We ran PBEsol on a Li₅NBr₂(010) slab (Immm, #71) (t_film = 9.0 Å) and found that its CBM depth below vacuum is 1.8 eV.
When a sheet of Zr2TiS6 (C2/m) (2 layers) is calculated with HISS, the calculated E_gap is 1.9 eV.
We ran r²SCAN on a Cr_Nb center in cubic double perovskite NbAlSr₂O₆ (1 of 4 replaced) and found that its total spin magnetic moment of the cell is 1 Bohr magnetons and its highest spin moment of any atom is 1.118 Bohr magnetons.
We ran r²SCAN on SnAuPd₃ (C2/c, #15) and found that its shortest nearest-neighbor distance is 2.748 Å.
When a neutral Ni-on-Si antisite (9-fold site) in MoNi2Si3 (Pmc21) (24-atom cell) is calculated with OFR2, the near-Fermi-level density of states (DOS, window half-width ≈ 0.4 eV) is 0.497 states/eV per atom.
We ran HSE06 on a neutral Pd_Sb center in Cu₄PdSb (F4̄3m, #216) (24-atom supercell) and found that its near-Fermi-level density of states (DOS, window half-width ≈ 0.4 eV) is 0.307 states/eV per atom.
We ran MACE-MPA-0 (machine-learned potential) on an Al₆CoRh₂Ru₃(001) slab (Immm, #71) (t_film = 12.5 Å) and found that its specific surface energy is 2.2 J m-2.
When a neutral B interstitial in Zr3N (R-3c) (32-atom cell, N-rich) is calculated with rev-vdW-DF2 (remark: doubtful: it includes the strain energy of another functional's geometry), the E_f is -0.7 eV.
We ran r²SCAN on Na substituting for Ta in C15 TaV2 (Fd-3m) (1 in 8) and found that its substitution energy E_sub is 4.8 eV.
We ran HSE06 on a neutral V_O center (site 2 of 3) in Cs₂CO₃ (P2₁/c, #14) (24-atom supercell) and found that its calculated width of the largest electronic gap close to E_F is 2.966 eV and its calculated E_LUMO − E_HOMO is 2.966 eV.
When a neutral Mn_Rh center (next to 6 Ga and 2 Mn) in Ga₂Rh₃Mn (P3̄m1, #164) (36-atom supercell, referenced to the pure elements) is calculated with optB88-vdW (remark: doubtful: it includes the strain energy of another functional's geometry), the E_f is 1.3 eV.
We ran HSE06 on Ni₅Co₄ (I4/mmm, #139) and found that its near-Fermi-level density of states (DOS, window half-width ≈ 0.2 eV) is 0.351 states/eV per atom, its spin polarisation in the vicinity of the Fermi level is -43.19 % and its highest spin moment of any atom is 2.025 Bohr magnetons.